Simulation summary

Q: What does mBJ give for NaInP2Se3S3 in P1, no. 1?
A: The calculated E_g^dir is 2.783 eV.

Task: estimate the HSE06 result for VTaC2 in P4mm (remark: doubtful: it includes the strain energy of another functional's geometry).
Answer: formation energy from the elements -0.60 eV atom⁻¹